Computed values

crystal & symmetry & functional & result \\
\hline
IrPTh & I4$_{1}$md & DFT (r2SCAN) & calculated density 12.57 g/cm^3; cohesive energy 6.89 eV per atom; density of states at the Fermi level 0.526 per eV per atom \\
B$_{6}$GdNi$_{2}$ & Immm & a learned potential, Reuss's bound at 300 K, on a structure that the potential relaxed and DFT didn't & MLIP-predicted bulk modulus (Reuss average) at 300 K 206.4 GPa \\
As$_{2}$S$_{2}$Se & P2$_{1}$ & r2SCAN+D4 & net spin moment 0.0 Bohr magnetons per atom \\
KO$_{12}$Th$_{2}$V$_{3}$ & C2/c & hybrid DFT (HSE06) & calculated smallest direct gap 4.99 eV \\
SrCaN & P3m1 & optB86b-vdW & atomic volume 26 Å3/atom \\
CaPt$_{2}$Si$_{2}$ & I4/mmm & r2SCAN, from the optical spectrum & plasma frequency ω$_{p}$ of the free electrons 5.44 eV \\
Cl$_{2}$PRbS$_{2}$ & C2/c & hybrid DFT (HSE06) & calculated band gap 3.4 eV \\
RbYHg4 & P6/mmm & DFT (r2SCAN) & net spin moment 0.0 Bohr magnetons per atom \\
spinel Ga$_{2}$MgO$_{4}$ & Fd$\bar{3}$m & hybrid DFT (HSE06) & ΔE$_{f}$ -2.2 eV per atom \\
TcOF5 & Pna21 & r2SCAN+rVV10 with independent particles and HSE06's gap, at long wavelengths & static birefringence Δn (IPA) 0.087; independent-particle refractive index in the long-wavelength limit 1.97 \\
Cu$_{3}$MgS$_{8}$ & C2/m & DFT (r2SCAN) & atomic volume 17 Å3/atom \\
PaIO6 & R-3 & DFT (r2SCAN) & ΔE$_{f}$ -1.8 eV per atom \\